Calculated properties

| formula | case | method | remark | equilibrium trap charge state with the Fermi level at Ev of Al0.25Ga0.75N [e] | charge state with the lowest formation energy for EF at the CBM of Al0.25Ga0.75N [e] |
|---|---|---|---|---|---|
| near-interface O_i at the Al0.25Ga0.75N(0001)/Al2O3 interface | 4.8 Å into the Al0.25Ga0.75N from interface 1, the Ga face, (0001), of Al0.25Ga0.75N against Al2O3, bonded to 2 Al + 2 Ga at charge +2, bonded to 3 Al at charge -2 | r2SCAN meta-GGA | one site in one model; shallow levels aren't counted; includes a wider rearrangement of the stack; the defect moves or rebonds away from this site | 2 | -2 |
| Ga dangling bond with three N back-bonds where Mg replaces the Ga, near the Si3N4/Al0.25Ga0.75N interface on the polar faces | in Al0.25Ga0.75N, 0.6 Å from the metal-polar Al0.25Ga0.75N(0001)/Si3N4 interface (no. 1) | HISS | one site in one model; shallow levels aren't counted; the defect moves or rebonds away from this site | 0.00 | -2 |